rev-vdW-DF2 gives the reaction CO* → C* + O* on Rh(111) precovered with 4.0 CHC per nm² (1.01 nm² cell) (remark: this method missed its lab check on clean surfaces' barriers; the surface itself rearranges; the barrier may be too high, as the path starts above the reactants' lowest state; the layer rearranges into a higher form than its reference, and a lower one may exist) an energy barrier for the surface reaction from the adsorbed initial state of 3.60 eV.

HSE06-D3(BJ)//r2SCAN+rVV10 predicts that the reaction Si2H6(g) → SiH3* + SiH3* (dissociative adsorption) at two top atoms that surface each other across a trough (bare Si and bare Si) on otherwise H-covered Si(110) (1.25 nm² cell) (remark: r2SCAN+rVV10 missed its lab check on barriers; a barrierless path may exist) has an activation energy from the adsorbed state of 0.46 eV, a transition-state energy relative to the separated reactants of 0.02 eV, an E_a,rev of 2.65 eV and an overall activation energy, largest rise from any state to a later one of 0.46 eV.

ωB97X-D3(BJ) gives gaseous CuCl(C2H4) (name: chloro(ethylene)copper) a Cu-Cl internuclear distance of 2.095 angstrom, a centre-to-ligand Cu–C distance of 2.062 angstrom and a C2H4-Cu-Cl angle of 180 degrees.

r2SCAN with HSE06 band edges gives interstitial F in rutile SnO2 (space group P42/mnm) (in the growth that favours it most, with chemical potentials relative to the elements of -2.43 eV for F) (remark: a lower state may be missing; not checked against measurements) a defect formation energy of the 0 charge state for E_F at the valence band edge of 3.68 eV and a defect formation energy of the -1 charge state for E_F at the valence band edge of 5.33 eV.

r2SCAN ΔSCF on r2SCAN+rVV10 geometries gives a C atom (in C6H20InN3; bonded to 3 H and N; 1.5 Å above the adsorbate-free surface's top heavy atom; one of 5 alike) of reacted In(NMe2)3 (turned into C6H20InN3 (with H2 from the slab, on O)) on (101) face of alpha-cristobalite SiO2 carrying 4.9 hydroxyls per square nanometre as single silanols (coverage 0.61 per nm²) (remark: not checked against measurements; other products may be lower) a core-level C 1s binding-energy shift (relative to C bonded to 3 H and N in gaseous In(NMe2)3) of 1.14 eV, an initial-state part of the C 1s shift (relative to C bonded to 3 H and N in gaseous In(NMe2)3) of 1.69 eV and a final-state (screening) part of the C 1s shift (relative to C bonded to 3 H and N in gaseous In(NMe2)3) of -0.55 eV.

RPBE + Boltzmann transport gives Ru2YSi2 (space group I4/mmm, tetragonal) (remark: the same calculation in r2SCAN missed its lab check) an a-axis electron mean free path at 295 K, ρλ/ρ_ph of 8.18 nm, a λ_c at 295 K, electron mean free path from (ρλ)_c/ρ_ph,c of 8.44 nm, a λ_e along a (current-weighted, T = 295 K) of 8.66 nm and a c-axis electron mean free path at 295 K (current-weighted average) of 8.91 nm.

r2SCAN predicts that molybdenum disilicide (MoSi2) (space group I4/mmm, tetragonal) (C11b structure, under a constant hydrostatic pressure of 8 GPa, in tension along [001], other stresses relaxed, stress and strain counted from the hydrostatic state) (remark: past the first instability in r2SCAN) has a lateral strain normal to both the tensile axis and [100] at 12.5% elongation of -2.3 %, a lateral strain normal to both the tensile axis and [100] at 15% elongation of -2.7 %, a lateral strain normal to both the tensile axis and [100] at 17.5% elongation of -3.0 %, a lateral strain normal to both the tensile axis and [100] at 20% elongation of -3.4 %, a lateral strain normal to both the tensile axis and [100] at 22.5% elongation of -3.7 % and a lateral strain normal to both the tensile axis and [100] at 25% elongation of -4.2 %.

PBE0-D3(BJ)/SMD//B3LYP-D4 predicts that the aqueous cleavage of the Si-N bond of SiF-NH at a corner of the cage Si4(NH)6, whose other corners bear H (a cluster model of silicon nitride) by F⁻ (3 further explicit waters, etchant at 1 mol/L, associative path) (remark: this method missed its lab check; the change with temperature is unreliable; ωB97M-V's Si-N barriers are far below those from measured etch rates) has a common logarithm of the transition-state theory (TST) rate per bond per second in 1 molar etchant at 80 °C of 2.4.

RPBE//rev-vdW-DF2 gives CH2NC adsorbed on Al/Ir-terminated IrAl(110) (remark: the same calculation in rev-vdW-DF2 missed its lab check) a formation energy E_f with respect to gaseous CH4, NH3 and H2 of 3.96 eV.

a collision-limit estimate on ωB97M-V//PBE0-D3(BJ) predicts that the gas-phase reaction Rh(acac)(C2H4)2 → Rh(C2H4)2 + acac (acac: acetylacetonato) (remark: not checked against measurements; unsure, as CCSD(T) disagrees) has an upper-bound log10 k(p→∞) at 200 °C, with k in s⁻¹ of -17.3, an upper-bound log10 k(p→∞) at 300 °C, with k in s⁻¹ of -10.5 and an upper-bound log10 k(p→∞) at 400 °C, with k in s⁻¹ of -5.8.

r2SCAN predicts that an O atom (neighbours Zn at 1.92 Å (which has 4 O), In at 2.16 Å (6 O), In at 2.17 Å (6 O), In at 2.24 Å (5 O)) in amorphous In-Ga-Zn oxide (In:Ga:Zn = 4:1:1) (defect-free, quenched sample 4) (remark: not checked against measurements; a learned potential made the glass) has a ΔE_B(O 1s, initial state) with respect to the pristine-film O average of 0.03 eV.

r2SCAN-D4//ωB97X-D3(BJ) predicts that the gas-phase ion-pair formation e⁻ + AlMe(dmae) → AlMe⁺ + dmae⁻ + e⁻ (dmae: 2-dimethylaminoethoxo) (remark: not checked against measurements) has a thermochemical threshold at 0 K of 10.06 eV.

harmonic transition-state theory on optB88-vdW//rev-vdW-DF2 gives the surface reaction CH3NCH(ads) + O(ads) → CH3NC(ads) + OH(ads) on Ru(0001) (remark: the same calculation in rev-vdW-DF2 missed its lab check on barriers) a log10 of the forward rate constant in s⁻¹ at 200 °C, per site at unit coverages of -4.8, a log10 of the forward rate constant in s⁻¹ at 300 °C, per site at unit coverages of -1.4, a log10 of the forward rate constant in s⁻¹ at 400 °C, per site at unit coverages of 0.9 and a log₁₀(k_−1/s⁻¹), reverse step, per site with θ = 1 for each reacting adsorbate, T = 300 °C of 4.2.

transition-state theory on ωB97M(2)//PBE0-D3(BJ) predicts that the gas-phase reaction SiH3(iPr) → SiH4 + propene (remark: not checked against measurements) has a log10 k_uni (s⁻¹) in the high-pressure limit at 200 °C of -24.7, a log10 k_uni (s⁻¹) in the high-pressure limit at 300 °C of -18.1 and a log10 k_uni (s⁻¹) in the high-pressure limit at 400 °C of -13.4.

r2SCAN+rVV10//rev-vdW-DF2 gives the surface reaction CCHC(C)O(ads) + O(ads) → CCC(C)O(ads) + OH(ads) on Mo(110) (remark: the same calculation in rev-vdW-DF2 missed its lab check) an activation barrier from reactants adsorbed at infinite separation of 2.10 eV.

r2SCAN molecular dynamics predicts that one impact of a neutral 25 eV He atom on clean W(100) (incident along the normal, on a line that passes 0.81 Å from W at the top and 1.67 Å from W 1.5 Å below the top, slab at 0 K, depths below the host's highest atom, negative above it) (remark: one trajectory, not a mean) has a potential energy change ΔV at 12.5 fs along the trajectory of 3.56 eV, a potential energy change ΔV at 14.6 fs along the trajectory of 5.34 eV, a potential energy change ΔV at 22.4 fs along the trajectory of 11.74 eV, a potential energy change ΔV at 27.5 fs along the trajectory of 21.65 eV, a potential energy change ΔV at 30.2 fs along the trajectory of 11.78 eV and a potential energy change ΔV at 41.2 fs along the trajectory of 2.04 eV.

RPBE//rev-vdW-DF2 predicts that Al(C2H5)Cp adsorbed on Al-terminated γ-TiAl(110) (remark: the same calculation in rev-vdW-DF2 missed its lab check; some starts fell apart, so it may be short-lived) has a reaction energy of formation from solid aluminum, gaseous CH4 and gaseous H2 of 7.87 eV.

RPBE//r2SCAN+rVV10 predicts that the reaction OH(surface) + HF(g) → F(surface) + H2O(g) on OH-covered am-InGaZnO4 in a rearranged geometry, with 5.2 × 10¹⁴ OH/cm² replaced by F (1.16 nm² cell) (remark: not checked against measurements; one patch of a glass that a learned potential made) has a mean reaction energy between zero coverage and this coverage of -0.27 eV and an average reaction energy from 3.4 per nm² to this coverage of -0.13 eV.

LAK on r2SCAN geometries predicts that β-Ga2O3 (space group C2/m) doped with 6.3×10²⁰ cm⁻³ W substituting for 1.67% of the Ga (periodic array of neutral dopants, site beside 6 O, at the undoped r2SCAN lattice, site symmetry m, no spin-orbit coupling) (remark: not checked against measurements; dopant states pin the Fermi level, so the carrier count is an estimate) has an impurity scattering potential for electrons (rms matrix element times cell volume) at q = 0.56 Å⁻¹ and 0.92 eV from the conduction band edge of 31 eV Å³.

PBEsol predicts that wurtzite-phase AlN ((0001) film at +2% biaxial strain) (remark: not checked against measurements) has a static dielectric constant perpendicular to c at fixed strain of 8.61 and an ε_∥(0) for E ∥ c at fixed strain of 10.27.

B2GP-PLYP-D3(BJ)//ωB97X-D3(BJ) gives the W(CO)2(PH3) + CO dissociation channel of the isolated W(CO)3(PH3) molecule (remark: not checked against measurements) a BDE(0 K) of 2.44 eV.

ωB97X-D3(BJ) predicts that gaseous TiI4⁻ (doublet, anion of: titanium tetraiodide) has a zero point energy (ZPE) of 0.079 eV, a smallest harmonic wavenumber of 27 cm-1 and a highest harmonic frequency ω_max of 313 cm-1.

harmonic free energies on optB88-vdW//rev-vdW-DF2 gives the Si-terminated ZrSi2(021) surface with an adsorbed CO layer (lattice constants c < a < b) (0.92 nm² cell) (remark: not checked against measurements; rough, and ignores reactions) a θ_eq at 200 °C and 10 Pa CO of 0.0 per nm², a θ_eq at 300 °C and 10 Pa CO of 0.0 per nm² and a θ_eq at 400 °C and 10 Pa CO of 0.0 per nm².

r2SCAN+rVV10 predicts that wurtzite GaN with Ca on 8.33% of the cation sites and Ta on 4.17% of the cation sites (stress-free, one quasi-random Ga42Ca4Ta2N48 cell) has a calculated density of 6.010 g/cm3, an effective polar phonon frequency normal to the c axis of 529 cm-1 and an effective polar phonon frequency along c of 503 cm-1.